DFT results

Rb2CuInBr6 in I4/m, no. 87 by r2SCAN+rVV10 => E_f -1.28 eV/atom
BaCa2MgSi2O8 in P-3 by DFT (r2SCAN) => ρ 4.08 g/cc, energy relative to the most stable decomposition products -11 meV atom⁻¹, E_coh per atom 6.12 eV/atom
RbCa(OH)3 in R3c, no. 161 by hybrid DFT (HSE06) => theoretical bandgap 5.83 eV
CeCo4B in P6/mmm by DFT-PBE => largest atom-resolved magnetic moment 1.45 μB, saturation magnetisation μ_0M_s 0.37 T, abs(P(EF)) 67 %; vs experiment: saturation moment per atom = 0.183 μB (CeCo4B type)
HfSnS3 in Pnma, no. 62 by r2SCAN+rVV10 => net magnetization 0.00 μ_B/atom
Al(SO4)F in Pnma, no. 62 by hybrid DFT (HSE06) => net magnetization 0.00 μ_B/atom
Ti2TaB6 in R-3m, no. 166 by DFT-PBE => compression modulus 272 GPa
Pd2MnSn in Fm-3m by DFT (r2SCAN) => ρ 9.84 g/cc, E_coh per atom 4.20 eV/atom, density of states at the Fermi level 0.376 per eV per atom
Ga5As3Te3 in Pmm2 by hybrid DFT (HSE06) => theoretical bandgap 0.40 eV
Mg2FeGeO6 in Cc by DFT (r2SCAN) => E_f -2.15 eV/atom
VRhPd2 in P4/mmm, no. 123 by DFT (r2SCAN) => compression modulus 207 GPa
SrCoIr in Imma, no. 74, ISPIN = 1 by DFT (r2SCAN) => volume per atom 17.6 Å3/atom
Cs2NaAlF6 in Fm-3m by PBE0 => E_f -3.28 eV/atom
RbAuTe in Pmma, no. 51 by r2SCAN+rVV10 => E_f -0.74 eV/atom
CsOsO3F3 in R-3m, no. 166 by r2SCAN+rVV10 => E_f -1.86 eV/atom
Ca4Bi2As in I4/mcm, no. 140 by DFT-PBE => E_f -0.87 eV/atom
BaYCuTe2S in Cmcm, no. 63 by DFT (r2SCAN) => ρ 5.68 g/cc, energy relative to the most stable decomposition products 18 meV atom⁻¹, E_coh per atom 4.56 eV/atom
Ra2ThTiO6 in Fm-3m, no. 225 by DFT (r2SCAN) => theoretical bandgap 3.22 eV
Ca2GeO4 in Fd-3m, no. 227 by r2SCAN+U => theoretical Eg^dir 3.00 eV
Ca2Mn2AsCl5 in P-4m2, no. 115 by r2SCAN+U+rVV10 => theoretical bandgap 0.00 eV
Co2Pa2O7 in Fd-3m, no. 227 by r2SCAN+U => E_f -2.82 eV/atom
CsOsTeO6 in P4_122, no. 91 by r2SCAN+rVV10 => E_f -1.38 eV/atom
LaMnO3 in Imma, no. 74 by r2SCAN+U => ρ 6.64 g/cc, energy relative to the most stable decomposition products -33 meV atom⁻¹, density of states at the Fermi level 0.04 per eV per atom; vs experiment: LaMnO3 (distorted perovskite, pseudocubic): density = 6.89 g/cm³ (calculated from crystal structure)
NaO3 in Imm2, no. 44 by DFT-PBEsol => E_f -0.63 eV/atom
RbSbF6 in R-3, no. 148 by hybrid DFT (HSE06) => E_f -2.66 eV/atom
Lu4BiO4Br in P-1, no. 2 by DFT (r2SCAN) => ρ 9.58 g/cc, energy relative to the most stable decomposition products 13 meV atom⁻¹, E_coh per atom 6.28 eV/atom
LuBC2 in Pbam by DFT (r2SCAN) => volume per atom 9.6 Å3/atom
CaMg3Te4 in I-42m, no. 121 by HSEsol => theoretical bandgap 3.27 eV
Cu2Cl3 in Imm2 by r2SCAN+rVV10 => shear modulus of elasticity 8 GPa, modulus of elasticity in tension 23 GPa
Si2BON3 in Ima2, no. 46 by DFT (r2SCAN) => E_f -1.64 eV/atom
FeRhO3 in P6_3/mmc, no. 194 by r2SCAN+U => ρ 6.43 g/cc, energy relative to the most stable decomposition products 15 meV atom⁻¹
NaCo2Se2 in P-3m1, no. 164 by DFT (r2SCAN) => largest atom-resolved magnetic moment 1.96 μB, saturation magnetisation μ_0M_s 0.00 T, abs(P(EF)) 0.0 %